Relaxed structures from a DFT study of interstitial B at the C core of the Frank partial of vacancy type in SiC (P63mc)

They can include metastable forms and reference structures, such as a clean host or a free molecule. Learned potentials proposed many of the starting structures, and made any amorphous part.

The defect in the dipole's cell (BC360Si360, charge +2, net moment 1 μB), relaxed in r2SCAN:
721
Lattice="15.9459 -19.0004 0.0069 16.0182 19.0004 0.1043 0 0 12.3107" pbc="T T T"
Si 21.263 -10.868 0.046
Si 19.473 -8.427 0.046
C 14.202 -6.496 0.032
C 10.733 -3.755 0.035
C 21.254 -8.984 0.05
C 19.483 -6.541 0.061
Si 15.986 -5.933 0.052
Si 21.236 -5.862 0.066
C 16.037 -4.062 0.079
C 21.256 -3.996 0.083
Si 12.566 -3.353 0.064
Si 17.798 -3.438 0.09
C 17.879 -1.565 0.125
C 12.708 -1.522 0.117
Si 11.001 -0.892 0.119
Si 16.138 -0.937 0.125
Si 21.353 -0.916 0.135
C 10.954 0.902 0.143
C 8.966 2.921 0.119
C 14.288 3.408 0.125
C 19.49 3.418 0.134
Si 10.731 3.769 0.117
Si 21.245 3.985 0.133
Si 16.028 4.056 0.123
C 10.686 5.621 0.094
Si 7.118 5.768 0.064
C 21.274 5.843 0.098
C 16.007 5.929 0.104
Si 12.458 6.383 0.097
Si 17.768 6.568 0.102
C 7.127 7.67 0.06
C 12.468 8.262 0.082
C 17.767 8.459 0.084
Si 10.661 8.691 0.075
Si 15.992 9.078 0.082
C 16.123 0.928 0.154
Si 14.384 1.547 0.151
Si 19.537 1.55 0.195
C 21.279 0.912 0.282
C 7.384 -1.087 0.417
Si 9.122 1.101 0.372
C 25.273 0.454 1.343
C 8.051 -3.531 1.435
C 16.783 -16.748 1.499
C 18.616 -14.187 1.542
C 13.233 -14.043 1.511
Si 15.031 -13.488 1.527
C 15.043 -11.572 1.548
C 9.731 -11.115 1.518
Si 13.287 -10.832 1.537
C 13.271 -8.942 1.549
C 7.949 -8.414 1.502
Si 11.521 -8.171 1.534
C 11.532 -6.291 1.545
C 6.165 -5.722 1.491
Si 8.003 -5.369 1.481
C 2.627 -2.904 1.476
Si 4.45 -2.319 1.477
Si 24.216 -1.093 1.533
C 4.446 -0.346 1.52
Si 0.784 0.33 1.459
Si 27.198 0.529 1.486
Si 2.658 2.893 1.51
Si 20.396 -13.485 1.56
C 20.398 -11.566 1.577
Si 18.603 -10.984 1.567
C 18.598 -9.088 1.579
C 23.925 -8.736 1.597
Si 16.83 -8.455 1.572
Si 22.118 -8.297 1.593
C 16.847 -6.567 1.589
C 22.12 -6.43 1.602
Si 18.611 -5.935 1.601
Si 13.348 -5.844 1.573
Si 23.865 -5.709 1.595
C 18.65 -4.062 1.624
C 13.408 -3.993 1.605
C 23.847 -3.886 1.591
Si 15.189 -3.423 1.621
Si 20.397 -3.405 1.628
Si 9.854 -3.076 1.572
Si 25.496 -2.98 1.589
C 29.112 -2.928 1.571
C 30.895 -0.304 1.556
C 6.316 2.373 1.577
C 27.367 2.514 1.571
Si 29.19 3.025 1.59
Si 23.875 3.792 1.574
C 8.02 5.249 1.624
C 23.932 5.635 1.588
C 13.364 5.839 1.639
C 18.638 5.927 1.644
Si 25.753 5.991 1.604
Si 9.776 6.113 1.631
Si 15.122 6.535 1.639
Si 20.412 6.5 1.635
C 9.797 7.994 1.617
Si 7.981 8.388 1.601
C 15.121 8.423 1.623
C 20.416 8.38 1.619
Si 23.994 8.7 1.608
Si 13.329 8.946 1.619
Si 18.653 9.067 1.623
C 13.319 10.849 1.602
C 18.639 10.965 1.612
Si 11.512 11.305 1.597
Si 22.196 11.375 1.608
Si 16.858 11.63 1.605
C 11.497 13.228 1.587
C 16.84 13.554 1.592
Si 13.223 14.095 1.582
Si 18.636 14.164 1.591
Si 14.977 16.758 1.567
C 15.279 -1.556 1.658
C 20.494 -1.545 1.667
C 10.031 -1.219 1.694
Si 13.548 -0.927 1.666
Si 18.732 -0.938 1.668
C 13.528 0.918 1.68
C 18.697 0.926 1.722
Si 11.775 1.492 1.704
Si 16.956 1.562 1.692
C 11.66 3.312 1.658
Si 8.024 3.356 1.655
C 16.893 3.437 1.664
C 22.091 3.353 1.676
Si 13.4 3.986 1.658
Si 18.638 4.053 1.668
C 7.529 -0.832 1.826
C 8.871 -0.109 1.912
Si 22.165 1.512 1.858
Si 6.109 0.472 2.031
Si 7.231 -2.62 2.845
Si 24.49 1.266 2.828
C 14.04 -16.693 3.022
Si 15.87 -16.093 3.041
Si 8.859 -7.897 3.05
C 8.856 -6.015 3.037
Si 5.322 -4.969 3.022
C 5.368 -2.994 2.997
C 1.659 -0.323 3.012
C 28.066 -0.27 3.049
Si 3.455 0.312 3.034
C 15.912 -14.17 3.065
Si 17.707 -13.544 3.083
Si 12.382 -13.306 3.052
C 17.717 -11.628 3.101
C 12.385 -11.396 3.072
Si 15.941 -10.968 3.092
Si 21.259 -10.865 3.126
Si 10.64 -10.589 3.061
C 15.938 -9.074 3.105
C 21.252 -8.981 3.128
C 10.609 -8.703 3.069
Si 14.181 -8.373 3.094
Si 19.471 -8.426 3.123
Si 24.798 -8.034 3.137
C 14.203 -6.495 3.111
C 19.483 -6.54 3.138
C 24.8 -6.162 3.134
Si 15.986 -5.932 3.129
Si 21.236 -5.862 3.143
Si 10.678 -5.605 3.085
Si 26.517 -5.266 3.132
C 10.727 -3.738 3.119
Si 12.564 -3.352 3.149
Si 22.991 -3.318 3.129
C 26.489 -3.317 3.126
Si 28.166 -2.322 3.105
C 23.159 -1.422 3.102
Si 29.962 0.358 3.092
C 3.56 2.259 3.059
Si 5.353 3.021 3.106
C 24.696 3.084 3.094
Si 26.547 3.316 3.118
C 5.358 4.938 3.108
C 26.6 5.235 3.141
Si 23.073 6.317 3.138
C 7.123 7.678 3.141
C 23.076 8.189 3.147
C 10.664 10.574 3.137
C 15.973 10.981 3.145
Si 14.176 11.556 3.139
Si 19.54 11.576 3.145
C 14.146 13.497 3.125
C 19.534 13.503 3.131
Si 15.928 14.187 3.126
C 15.897 16.115 3.113
Si 17.713 16.748 3.115
C 16.037 -4.061 3.156
C 21.257 -3.996 3.159
Si 17.798 -3.438 3.166
C 17.876 -1.565 3.2
C 12.705 -1.524 3.215
Si 10.999 -0.889 3.242
Si 16.134 -0.937 3.199
Si 21.355 -0.916 3.211
C 16.113 0.928 3.221
Si 14.37 1.547 3.218
C 8.963 2.853 3.193
C 14.286 3.407 3.196
C 19.492 3.418 3.211
Si 10.721 3.743 3.197
Si 21.246 3.985 3.21
Si 16.027 4.055 3.198
C 10.682 5.605 3.172
Si 7.109 5.782 3.151
C 21.274 5.843 3.176
C 16.006 5.928 3.181
Si 12.455 6.377 3.175
Si 17.767 6.567 3.18
C 12.466 8.258 3.16
C 17.766 8.458 3.164
Si 10.66 8.69 3.153
Si 21.319 8.939 3.157
Si 15.99 9.077 3.16
C 21.302 10.827 3.151
C 11.015 0.904 3.28
Si 19.54 1.551 3.269
C 21.281 0.912 3.359
Si 9.187 0.985 3.411
Si 6.08 0.444 4.422
C 25.272 0.453 4.422
Si 7.984 -5.255 4.537
C 8.017 -3.336 4.464
C 2.624 -2.901 4.545
Si 4.445 -2.29 4.541
C 16.767 -16.747 4.584
C 18.607 -14.181 4.626
C 13.232 -14.043 4.589
Si 15.03 -13.488 4.606
C 15.043 -11.572 4.626
C 9.73 -11.114 4.596
Si 18.6 -10.98 4.648
Si 13.287 -10.831 4.615
C 13.27 -8.94 4.627
Si 16.829 -8.454 4.649
C 7.945 -8.411 4.584
Si 11.521 -8.165 4.612
C 11.533 -6.283 4.624
C 6.174 -5.686 4.564
Si 24.215 -1.093 4.611
C 4.348 -0.337 4.567
C 30.876 -0.306 4.645
Si 0.752 0.329 4.558
Si 27.197 0.529 4.566
C 6.276 2.41 4.646
C 27.367 2.513 4.649
Si 2.639 2.899 4.601
Si 14.969 16.756 4.65
Si 20.384 -13.471 4.655
C 20.394 -11.557 4.662
C 18.597 -9.085 4.657
C 23.926 -8.734 4.676
Si 22.117 -8.295 4.671
C 16.848 -6.566 4.666
C 22.12 -6.429 4.68
Si 18.611 -5.934 4.678
Si 13.35 -5.843 4.652
Si 23.865 -5.709 4.673
C 18.651 -4.062 4.7
C 13.41 -3.993 4.685
C 23.847 -3.886 4.669
Si 15.192 -3.422 4.699
Si 20.398 -3.405 4.705
Si 9.836 -3.03 4.652
Si 25.496 -2.98 4.667
C 29.108 -2.93 4.651
C 15.288 -1.557 4.737
C 20.496 -1.545 4.742
Si 13.562 -0.921 4.748
Si 18.735 -0.938 4.742
Si 29.189 3.024 4.67
Si 8.018 3.331 4.713
C 11.675 3.319 4.735
C 16.895 3.437 4.738
Si 23.875 3.792 4.652
Si 13.408 3.99 4.733
Si 18.64 4.053 4.744
C 8.019 5.237 4.693
C 23.932 5.635 4.666
C 13.369 5.842 4.716
C 18.639 5.927 4.721
Si 25.753 5.991 4.682
Si 9.773 6.108 4.706
Si 15.124 6.537 4.716
Si 20.413 6.501 4.713
C 9.795 7.992 4.692
Si 7.981 8.391 4.679
C 15.121 8.424 4.701
C 20.415 8.381 4.698
Si 23.992 8.703 4.689
Si 13.329 8.945 4.696
Si 18.654 9.073 4.698
C 13.319 10.848 4.68
C 18.642 10.973 4.686
Si 11.511 11.305 4.675
Si 22.206 11.398 4.684
Si 16.859 11.632 4.681
C 11.495 13.228 4.665
C 16.843 13.555 4.667
Si 13.221 14.094 4.66
Si 18.64 14.172 4.666
C 9.952 -1.191 4.803
C 13.562 0.923 4.767
C 18.699 0.925 4.793
Si 11.819 1.503 4.796
Si 16.959 1.562 4.761
C 22.091 3.353 4.754
Si 22.164 1.512 4.937
C 8.737 -0.078 5.017
C 7.262 -0.544 5.506
Si 7.174 -2.496 5.935
Si 24.489 1.266 5.907
C 14.037 -16.693 6.105
Si 15.866 -16.092 6.126
C 15.909 -14.169 6.146
Si 12.381 -13.305 6.13
C 12.383 -11.393 6.15
Si 10.637 -10.582 6.137
C 10.602 -8.692 6.143
Si 8.851 -7.866 6.117
C 8.842 -5.961 6.095
Si 5.319 -4.951 6.095
C 5.349 -2.995 6.065
C 1.675 -0.318 6.097
C 28.064 -0.271 6.132
Si 3.489 0.324 6.102
C 3.559 2.262 6.138
Si 17.704 -13.543 6.166
C 17.715 -11.627 6.182
Si 15.94 -10.967 6.171
Si 21.259 -10.862 6.206
C 15.938 -9.074 6.183
C 21.252 -8.979 6.207
Si 14.182 -8.373 6.171
Si 19.471 -8.425 6.201
Si 24.798 -8.033 6.215
C 14.205 -6.497 6.188
C 19.483 -6.539 6.216
C 24.8 -6.161 6.212
Si 15.988 -5.933 6.206
Si 21.236 -5.862 6.222
Si 10.673 -5.586 6.156
Si 26.517 -5.265 6.21
C 16.041 -4.063 6.232
C 21.256 -3.996 6.237
C 10.722 -3.718 6.189
Si 17.802 -3.439 6.243
Si 12.563 -3.344 6.222
Si 22.991 -3.317 6.207
C 26.489 -3.317 6.205
Si 28.165 -2.321 6.185
C 23.159 -1.422 6.18
Si 29.959 0.358 6.18
Si 5.361 2.991 6.171
C 24.696 3.084 6.172
Si 26.546 3.317 6.197
C 5.359 4.928 6.189
C 26.6 5.236 6.218
C 10.686 5.611 6.247
Si 7.106 5.777 6.22
Si 23.072 6.318 6.215
C 7.123 7.678 6.215
C 23.074 8.19 6.224
C 12.467 8.26 6.238
C 17.767 8.462 6.239
Si 10.661 8.691 6.229
Si 21.32 8.947 6.232
Si 15.992 9.08 6.237
C 10.664 10.575 6.215
C 21.305 10.839 6.224
C 15.975 10.984 6.222
Si 14.177 11.557 6.216
Si 19.541 11.583 6.221
C 14.148 13.499 6.202
C 19.534 13.507 6.206
Si 15.932 14.189 6.203
C 15.902 16.118 6.19
Si 17.722 16.754 6.193
C 17.888 -1.567 6.275
C 12.703 -1.516 6.284
Si 10.994 -0.872 6.312
Si 16.15 -0.937 6.272
Si 21.354 -0.916 6.289
C 16.139 0.928 6.296
Si 14.407 1.552 6.291
Si 19.536 1.55 6.347
C 8.982 2.868 6.253
C 14.298 3.412 6.271
C 19.49 3.417 6.289
Si 10.735 3.752 6.266
Si 21.245 3.985 6.288
Si 16.035 4.058 6.274
C 21.274 5.843 6.254
C 16.01 5.931 6.257
Si 12.458 6.381 6.251
Si 17.77 6.57 6.256
C 11.042 0.919 6.357
C 21.278 0.911 6.436
Si 9.22 1.018 6.455
Si 6.321 0.278 7.395
C 8.008 -3.305 7.544
C 25.271 0.454 7.501
C 6.173 -5.677 7.639
Si 7.978 -5.228 7.611
C 2.637 -2.897 7.623
Si 4.464 -2.3 7.604
C 4.484 -0.342 7.57
Si 0.782 0.33 7.64
Si 27.196 0.529 7.646
C 16.776 -16.747 7.666
C 18.61 -14.184 7.706
C 13.231 -14.042 7.668
Si 15.029 -13.487 7.686
Si 20.39 -13.475 7.728
C 15.041 -11.571 7.705
C 20.395 -11.559 7.74
C 9.73 -11.111 7.672
Si 18.601 -10.981 7.726
Si 13.286 -10.83 7.693
C 18.597 -9.085 7.735
C 13.269 -8.939 7.704
Si 16.829 -8.454 7.727
C 7.946 -8.4 7.654
Si 22.118 -8.295 7.75
Si 11.519 -8.163 7.685
C 16.848 -6.566 7.744
C 11.531 -6.284 7.691
Si 13.349 -5.844 7.724
C 23.846 -3.885 7.748
Si 9.834 -3.017 7.725
Si 25.496 -2.98 7.746
C 29.113 -2.927 7.729
Si 24.215 -1.093 7.689
C 30.893 -0.303 7.728
C 6.339 2.332 7.664
C 27.366 2.514 7.729
Si 2.65 2.896 7.676
Si 29.188 3.025 7.75
Si 23.874 3.792 7.73
C 23.932 5.635 7.743
C 11.497 13.229 7.742
C 16.847 13.558 7.744
Si 13.223 14.096 7.738
Si 18.645 14.174 7.742
Si 14.978 16.759 7.729
C 23.925 -8.734 7.753
C 22.119 -6.428 7.759
Si 18.611 -5.934 7.757
Si 23.865 -5.708 7.751
C 18.651 -4.062 7.779
C 13.413 -3.995 7.754
Si 15.196 -3.423 7.772
Si 20.398 -3.405 7.784
C 15.307 -1.559 7.804
C 20.497 -1.545 7.821
Si 13.588 -0.919 7.807
Si 18.736 -0.939 7.822
C 13.606 0.925 7.829
Si 11.881 1.519 7.845
Si 16.96 1.562 7.845
Si 8.041 3.346 7.762
C 11.693 3.332 7.805
C 16.893 3.437 7.819
C 22.09 3.353 7.832
Si 13.421 3.999 7.807
Si 18.639 4.053 7.823
C 8.024 5.246 7.76
C 13.375 5.849 7.792
C 18.639 5.928 7.798
Si 25.753 5.993 7.759
Si 9.778 6.114 7.778
Si 15.128 6.541 7.793
Si 20.413 6.502 7.79
C 9.797 7.996 7.769
Si 7.981 8.39 7.755
C 15.124 8.427 7.778
C 20.415 8.384 7.773
Si 23.993 8.71 7.762
Si 13.331 8.949 7.773
Si 18.655 9.074 7.775
C 13.32 10.851 7.757
C 18.643 10.975 7.762
Si 11.512 11.306 7.752
Si 22.206 11.406 7.759
Si 16.861 11.634 7.758
C 9.977 -1.179 7.876
C 18.699 0.925 7.876
Si 22.163 1.511 8.014
C 8.794 -0.068 8.093
C 7.325 -0.534 8.724
Si 24.487 1.267 8.985
C 5.364 -3.002 9.146
Si 7.194 -2.512 9.051
C 14.042 -16.691 9.183
Si 15.872 -16.092 9.203
C 15.911 -14.169 9.224
Si 17.708 -13.545 9.243
Si 12.38 -13.304 9.208
C 12.383 -11.393 9.227
Si 15.941 -10.968 9.248
Si 10.637 -10.582 9.214
C 10.603 -8.692 9.219
Si 14.182 -8.373 9.248
Si 8.851 -7.871 9.19
C 8.841 -5.969 9.164
Si 10.677 -5.6 9.224
Si 5.322 -4.957 9.174
C 10.729 -3.743 9.25
C 1.753 -0.318 9.169
C 28.068 -0.269 9.209
Si 3.613 0.319 9.159
C 3.597 2.252 9.205
Si 5.396 2.963 9.204
C 24.695 3.084 9.249
C 5.378 4.907 9.248
C 17.716 -11.629 9.26
Si 21.262 -10.866 9.282
C 15.938 -9.074 9.26
C 21.253 -8.982 9.285
Si 19.472 -8.426 9.279
Si 24.799 -8.034 9.292
C 14.203 -6.496 9.264
C 19.483 -6.54 9.294
C 24.801 -6.161 9.29
Si 15.987 -5.932 9.284
Si 21.236 -5.862 9.3
Si 26.518 -5.265 9.288
C 16.039 -4.062 9.311
C 21.256 -3.996 9.316
Si 12.572 -3.35 9.292
Si 17.8 -3.439 9.322
Si 22.99 -3.317 9.285
C 26.49 -3.316 9.282
Si 28.168 -2.32 9.262
C 12.754 -1.527 9.338
C 23.158 -1.422 9.258
Si 11.069 -0.872 9.349
Si 29.968 0.359 9.256
C 9.018 2.933 9.307
Si 26.545 3.317 9.274
Si 10.758 3.78 9.335
C 26.599 5.236 9.295
C 10.698 5.628 9.322
Si 7.116 5.774 9.292
C 21.274 5.843 9.331
C 16.009 5.93 9.336
Si 23.072 6.318 9.291
Si 12.465 6.388 9.327
Si 17.769 6.568 9.334
C 7.126 7.674 9.292
C 23.075 8.19 9.297
C 12.471 8.265 9.315
C 17.767 8.46 9.315
Si 10.662 8.692 9.306
Si 21.32 8.945 9.307
Si 15.992 9.08 9.314
C 10.665 10.576 9.292
C 21.305 10.836 9.297
C 15.975 10.985 9.299
Si 14.178 11.559 9.294
Si 19.541 11.58 9.298
C 14.152 13.502 9.279
C 19.536 13.506 9.285
Si 15.936 14.193 9.28
C 15.916 16.124 9.268
Si 17.745 16.756 9.271
C 17.884 -1.566 9.356
Si 16.145 -0.938 9.354
Si 21.354 -0.916 9.368
C 11.143 0.923 9.384
C 16.131 0.928 9.385
Si 9.359 1.129 9.438
Si 14.394 1.55 9.381
Si 19.536 1.55 9.427
C 14.291 3.41 9.356
C 19.49 3.418 9.368
Si 21.245 3.985 9.366
Si 16.031 4.057 9.356
C 21.278 0.912 9.515
Si 6.474 0.409 10.475
C 8.017 -3.352 10.65
C 25.271 0.454 10.578
C 16.792 -16.748 10.737
C 13.232 -14.042 10.744
C 9.73 -11.113 10.749
C 7.945 -8.412 10.728
C 6.168 -5.699 10.72
Si 7.983 -5.276 10.691
C 2.654 -2.893 10.705
Si 4.497 -2.318 10.692
C 4.62 -0.343 10.69
Si 0.813 0.33 10.705
Si 27.197 0.53 10.721
C 6.367 2.368 10.728
Si 2.671 2.888 10.746
C 18.62 -14.191 10.778
Si 15.029 -13.487 10.762
Si 20.404 -13.498 10.8
C 15.042 -11.571 10.781
C 20.401 -11.573 10.814
Si 18.606 -10.986 10.802
Si 13.286 -10.83 10.77
C 18.6 -9.089 10.813
C 13.271 -8.94 10.781
C 23.926 -8.736 10.831
Si 16.83 -8.456 10.805
Si 22.118 -8.296 10.827
Si 11.521 -8.167 10.763
C 16.848 -6.567 10.822
C 22.12 -6.429 10.836
C 11.532 -6.286 10.77
Si 18.611 -5.935 10.835
Si 13.349 -5.844 10.803
Si 23.865 -5.709 10.829
C 13.41 -3.993 10.834
C 23.847 -3.885 10.825
Si 9.867 -3.083 10.795
Si 25.496 -2.979 10.823
C 29.117 -2.926 10.805
Si 24.215 -1.093 10.767
C 30.91 -0.302 10.797
C 27.366 2.515 10.805
Si 29.189 3.026 10.825
Si 8.061 3.351 10.839
Si 23.874 3.792 10.807
C 8.033 5.246 10.84
C 23.932 5.636 10.82
Si 25.753 5.992 10.836
C 9.799 7.997 10.847
Si 7.982 8.388 10.833
C 20.416 8.381 10.849
Si 23.993 8.702 10.837
C 13.321 10.851 10.836
C 18.64 10.966 10.836
Si 11.513 11.307 10.83
Si 22.203 11.389 10.836
Si 16.86 11.633 10.835
C 11.498 13.23 10.82
C 16.847 13.56 10.821
Si 13.225 14.097 10.815
Si 18.646 14.17 10.821
Si 14.985 16.761 10.803
C 18.65 -4.062 10.857
Si 15.193 -3.422 10.852
Si 20.397 -3.405 10.862
C 15.296 -1.557 10.891
C 20.494 -1.545 10.9
C 10.095 -1.281 10.86
Si 13.573 -0.923 10.894
Si 18.733 -0.938 10.902
B 8.955 -0.227 10.856
C 13.57 0.923 10.932
Si 11.832 1.512 10.94
Si 16.957 1.561 10.928
C 11.672 3.329 10.896
C 16.892 3.437 10.899
C 22.09 3.353 10.91
Si 13.41 3.994 10.892
Si 18.638 4.053 10.902
C 13.37 5.846 10.872
C 18.638 5.927 10.877
Si 9.782 6.117 10.857
Si 15.125 6.539 10.872
Si 20.412 6.5 10.867
C 15.123 8.426 10.856
Si 13.331 8.949 10.852
Si 18.653 9.068 10.85
C 18.697 0.925 10.956
Si 22.163 1.512 11.092
C 7.77 -0.092 11.805
Si 24.488 1.267 12.062
C 8.853 -6.012 12.242
C 5.304 -3.096 12.243
Si 7.153 -2.856 12.233
C 1.755 -0.317 12.237
Si 3.622 0.323 12.249
C 14.044 -16.691 12.255
Si 15.875 -16.092 12.273
C 15.913 -14.17 12.297
Si 17.71 -13.547 12.315
Si 12.382 -13.306 12.285
C 17.717 -11.63 12.334
C 12.385 -11.395 12.305
Si 15.941 -10.968 12.324
Si 10.64 -10.588 12.292
C 15.938 -9.075 12.338
C 10.609 -8.702 12.298
Si 14.181 -8.374 12.326
Si 8.857 -7.896 12.265
Si 10.678 -5.615 12.312
Si 5.283 -5.025 12.261
Si 28.168 -2.32 12.337
C 23.158 -1.422 12.336
C 28.069 -0.269 12.282
Si 29.969 0.36 12.324
C 3.605 2.25 12.283
Si 5.408 2.935 12.306
C 24.696 3.084 12.327
C 5.385 4.892 12.333
C 15.915 16.123 12.345
Si 17.744 16.756 12.345
Si 24.799 -8.034 12.37
C 24.801 -6.162 12.367
Si 26.518 -5.265 12.365
Si 22.99 -3.317 12.363
C 26.49 -3.317 12.359
Si 26.546 3.317 12.351
C 26.599 5.236 12.373
Si 23.072 6.317 12.369
C 23.076 8.188 12.376
Si 21.319 8.938 12.385
C 10.665 10.575 12.37
C 21.3 10.826 12.376
C 15.976 10.983 12.377
Si 14.178 11.558 12.372
Si 19.527 11.56 12.377
C 14.151 13.501 12.357
C 19.508 13.472 12.366
Si 15.936 14.191 12.358
